Simulation summary

compound	case	functional	remark	nuclear quadrupole coupling constant C_Q of ⁷¹Ga [MHz]	EFG tensor asymmetry
amorphous InGaZnO4 (a-InGaZnO4)	Ga atom (bonded to 4 O; 2.89 Å from the defect) at an O vacancy (charge 0; the missing O was bonded to 2 Ga and 1 Zn; nearest metals In at 2.1 Å, Zn at 2.1 Å, Ga at 2.2 Å, Ga at 2.9 Å and In at 3.2 Å)	r2SCAN	such values missed their lab check; a learned potential made the glass	17.6	0.80